crystal; system; method; remark; ¹⁷O NMR quadrupolar coupling parameter C_Q [MHz]
a-InGaZnO4 (cooling rate 270 K/ps); "O atom (bonded to 2 In and 2 Ga; 3.97 Å from the defect) at an O vacancy (charge +2; the missing O was bonded to 3 In; nearest metals In at 2.3 Å, In at 2.5 Å, In at 2.7 Å, In at 3.2 Å and Ga at 3.5 Å)"; HSE06 on r2SCAN geometries; "such values missed their lab check; a learned potential made the glass"; -3.30